DFT (r2SCAN) predicts that Zr4InSbN2 [P-6m2] has a R at λ = 450 nm of 53 %, a R at λ = 550 nm of 55 %, a R at λ = 633 nm of 56 % and a R at λ = 650 nm of 57 %.
DFT (r2SCAN) predicts that V2AlC [R-3m] has an electronic density of states at the Fermi level N(E_F) of 0.88 per eV per atom.
DFT (r2SCAN) predicts that PtAg3 [Pm-3m] has a modulus of elasticity in shear of 35.9 GPa, a Young's modulus E of 99.0 GPa, a negative ratio of transverse to axial strain of 0.38, a D_calc of 13 g/cc, a B of 137 GPa and an A^U of 1.2.
hybrid DFT (HSE06) gives antifluorite Ca2Ge a theoretical E_g^dir of 1.08 eV and a theoretical fundamental gap including spin–orbit effects of 1.01 eV.